First-principles data

With r2SCAN, we obtain for Ca$_5$Pt$_2$Sn$_5$ (C2/m) a nearest neighbours (Pt–Sn) of 2.72 Å, a nearest neighbours (Ca–Pt) of 2.95 Å, a nearest neighbours (Ca–Sn) of 3.12 Å and a nearest neighbours (Sn–Sn) of 3.14 Å.
With r2SCAN, we obtain for AsB$_5$Ni$_{12}$ (Immm) an interband ε2 (3 eV) of 9.6 and an interband ε2 (5 eV) of 7.7.